Calculated properties

harmonic transition-state theory on rev-vdW-DF2 predicts that the Ir(CH<sub>2</sub>CCH<sub>2</sub>)(CO)<sub>3</sub>* → Ir(CO)<sub>3</sub>* + CH<sub>2</sub>CCH<sub>2</sub>* reaction on silicon-terminated IrSi(011) (axes b < a < c) (remark: this method missed its lab check on barriers) has a decadic logarithm of the forward rate coefficient in s⁻¹ at 200 °C of 6.2, a decadic logarithm of the forward rate coefficient in s⁻¹ at 300 °C of 7.4, a decadic logarithm of the forward rate coefficient in s⁻¹ at 400 °C of 8.3 and a common logarithm of the rate constant of the back reaction in s⁻¹ per site, at 300 °C and unit coverages of 6.2.
r²SCAN + Boltzmann transport gives the fcc Rh(111)-(1×1)-O surface (one adatom per cell) (primitive surface unit cell) (remark: this method missed its lab check; the layer's order was imposed; the layer has no moiré or disorder to scatter from) a 1 - p (0 for a specular surface) of 0.518 and a one surface's contribution to (ρ − ρ<sub>0</sub>)d in a thick film of 2.69 μΩ cm nm.
r²SCAN-D4//ωB97X-D3(BJ) gives the gas-phase DEA reaction SnS<sub>2</sub> + e⁻ → SnS + S⁻ (remark: not checked against measurements) a thermodynamic threshold energy at 0 K of 0.38 eV.
rev-vdW-DF2 predicts that on Ru(0001), the step Ru(cyclo-C(CHCH<sub>3</sub>)CHCHCHCHCH)(CH<sub>2</sub>CHCHCH<sub>2</sub>)(a) → Ru(CH<sub>2</sub>CHCHCH<sub>2</sub>)(a) + cyclo-C(CHCH<sub>3</sub>)CHCHCHCHCH(a) (remark: this method missed its lab check; the saddle has no imaginary mode on a rigid slab; the barrier may be too low, as DFT didn't follow the whole path) has an activation barrier relative to the adsorbed reactant of 0.44 eV.